* zeta′-Au5Sn: HISS density of states within about 0.4 eV of the Fermi level 0.215 states/eV per atom
* Sc4PtCu2Ga (R-3m): PBEsol elastic constant C33 193.0 GPa, elastic constant C44 42.00 GPa, Poisson's ratio (Hill average) 0.317, longitudinal speed of sound in a polycrystal 4.912 km/s, transverse speed of sound in a polycrystal 2.543 km/s, elastic Debye temperature 328.6 K
* HfN2Ta (P-3m1), Zr_Hf, 1 in 9: HSE06 substitution energy -0.23 eV
* Ga3Ir2NiTi3 (P-62m): r²SCAN elastic constant C33 279.9 GPa, elastic constant C44 104.5 GPa, Poisson's ratio (Hill average) 0.282, longitudinal speed of sound in a polycrystal 5.603 km/s, transverse speed of sound in a polycrystal 3.089 km/s, elastic Debye temperature 419.9 K
* Al2AsIn3Sb4(100) surface (C2), 14.9 Å film: r2SCAN+SOC (remark: doubtful: it includes the strain energy of another functional's geometry) surface energy 0.74 J/m2
* Al3MgSb3Te3Zn2 (Cm): PBEsol longitudinal speed of sound in a polycrystal 4.165 km/s, transverse speed of sound in a polycrystal 2.250 km/s, elastic Debye temperature 242.0 K
* AsCs2F5(100) surface (I4mm), 9.9 Å film: HSE06 electron affinity 1.22 eV
* Ag2BaSSiTe3 (P1), Bi_Te (site 3 of 3), 16.7% Bi: rSCAN net spin moment of the cell 0.926 μB, largest spin moment on one atom 0.194 μB
* AgBC4P4 (P-43m): PBEsol (remark: doubtful) hole mass (harmonic mean over directions) 1.327 m_e
* BaO3Sn (R-3c): RPA@r2SCAN (remark: doubtful: it includes the strain energy of another functional's geometry) formation energy -2.53 eV/atom
* B4F4GeO6Sn (Cm): LDA (remark: doubtful: it includes the strain energy of another functional's geometry) energy of mixing from SnB2O3F2 and GeB2O3F2 in the P31m structure 2.621 meV/atom
* A15 Nb3Sn (Pm-3n), Au substituting for Nb, 1 in 24: vdW-DF density of states within about 0.4 eV of the Fermi level 0.967 states/eV per atom
* IO4Tl (I41/a): HISS calculated smallest direct gap 4.482 eV
* ordered Sc0.5In0.5N (P-4m2), C_N, 1 in 16: PBEsol net spin moment of the cell 1 μB, largest spin moment on one atom 0.534 μB
* B2 AlIr (Pm-3m), Ga_Ir, 1 in 16: r²SCAN substitution energy 2.81 eV
* CrRh2Sn (I4/mmm), neutral Sn vacancy, 32-atom cell: PBEsol spin polarisation near the Fermi level -5.49 %, net spin moment of the cell 0.709 μB, largest spin moment on one atom 2.671 μB
* CoHfSi2Zr (I-4m2): r²SCAN volume 16.7 Å³/atom
* MgNiSi (Pnma): LDA density of states within about 0.4 eV of the Fermi level 0.370 states/eV per atom
* Pt2S6Zr (C2/m), 2D form, 2 layers: LDA (remark: doubtful: the cells may differ in a second way, such as a distortion that only some of them made, so their differences needn't come from the stated change) electron affinity 5.15 eV
* Ge12Pt4Th (Im-3), Zn_Pt, 1 in 8: PBEsol substitution energy 1.81 eV
* NiPtSi8Ti6 (Pm), Pt_Si^{0} (site 4 of 8), 32-atom cell: OFR2 density of states within about 0.4 eV of the Fermi level 0.626 states/eV per atom
* AuCaZn3(110) surface (Cmcm), 10.2 Å film: vdW-DF3-opt2 (remark: doubtful: it includes the strain energy of another functional's geometry) surface energy 0.88 J/m2
* CdHgMgS4Zn (Pm): HSE06 calculated band gap 1.93 eV
* Sr2Zn4GaSn3 (P-4m2): r²SCAN density of states within about 0.4 eV of the Fermi level 0.237 states/eV per atom
* AsSr(11-20) surface (P-6m2), 12.0 Å film: r²SCAN electron affinity 2.58 eV
* MnNb2Si2 (P4/mbm): PBEsol (remark: not the ground state) elastic constant C13 158.5 GPa, elastic constant C33 299.9 GPa, elastic constant C44 160.7 GPa, largest spin moment on one atom 2.294 μB, Poisson's ratio (Hill average) 0.245, longitudinal speed of sound in a polycrystal 7.129 km/s
* Ca2In3Pt2Sn (Cm), Zn_In (next to 5 Ca, 3 In, 3 Pt and 1 Sn), 8.33% Zn: LDA density of states within about 0.4 eV of the Fermi level 0.382 states/eV per atom
* CrNiP (P-62m), v_P^{0} (3-fold site), 27-atom cell: PBEsol density of states within about 0.4 eV of the Fermi level 0.974 states/eV per atom, spin polarisation near the Fermi level 2.01 %, net spin moment of the cell 11.82 μB, largest spin moment on one atom 1.571 μB
* P7Pt8Sb5Sr2 (P1): PBEsol (remark: doubtful: the gap is so narrow that the bands may be crossed or inverted) calculated band gap 0.07 eV
* Al2C4Mo3Ta3 (P-3m1): r²SCAN density of states within about 0.4 eV of the Fermi level 0.455 states/eV per atom
* Cu2InNi (P4/mmm), Sn_In, 1 in 8: optB88-vdW density of states within about 0.4 eV of the Fermi level 0.451 states/eV per atom
* Ag2F5Zn (Cmcm): r²SCAN calculated band gap 0.00 eV